Calculated properties

RbBi$_{2}$F$_{7}$ [C2/m, no. 12] was studied in DFT (r2SCAN), where its ΔH$_{f}$ equals -2.68 eV per atom. K$_{5}$Na$_{3}$S$_{4}$ [I-42m, no. 121] was studied in DFT (r2SCAN), where its ΔH$_{f}$ equals -1.23 eV per atom. Within HSEsol, Cs2AgBiBr6 [C2] is found to have a ΔH$_{f}$ of -1.22 eV per atom. MgSc$_{3}$N$_{3}$ [Pm-3m, no. 221] was studied in DFT (PBE), where its ΔH$_{f}$ equals -1.22 eV per atom. Within r²SCAN+rVV10, K$_{2}$NiCl$_{6}$ [Fm-3m, no. 225] is found to have a ΔH$_{f}$ of -1.48 eV per atom. V$_{2}$Zn$_{4}$O [P-3m1, no. 164] was studied in DFT (r2SCAN), where its ΔH$_{f}$ equals -0.66 eV per atom. Within DFT (r2SCAN), Na4SO5 [C2/c] is found to have a ΔH$_{f}$ of -1.58 eV per atom. Within DFT (r2SCAN), TaBO$_{4}$ [Pmn2$_{1}$, no. 31] is found to have a ΔH$_{f}$ of -2.82 eV per atom. Within DFT (PBE), Heusler ScAg$_{2}$In is found to have a ΔH$_{f}$ of -0.32 eV per atom. Within DFT (PBE), Rb2BeF4 [Fd-3m] is found to have a ΔH$_{f}$ of -2.88 eV per atom. NiIn$_{2}$S$_{4}$ [Imma, no. 74] was studied in DFT (r2SCAN), where its ΔH$_{f}$ equals -0.69 eV per atom. Within r²SCAN+U, KCoO$_{2}$ [P2$_{1}$, no. 4] is found to have a ΔH$_{f}$ of -1.40 eV per atom. Within r²SCAN+U, CaCoO$_{2}$ [Fd-3m, no. 227] is found to have a ΔH$_{f}$ of -2.21 eV per atom. AcThO$_{2}$N [P3m1, no. 156] was studied in DFT (r2SCAN), where its ΔH$_{f}$ equals -3.02 eV per atom. Ti$_{2}$TcOs [Fm-3m, no. 225] was studied in DFT (r2SCAN), where its ΔH$_{f}$ equals -0.70 eV per atom. Within DFT (PBE), CaTbMg$_{2}$ [Fm-3m, no. 225] is found to have a ΔH$_{f}$ of -0.07 eV per atom.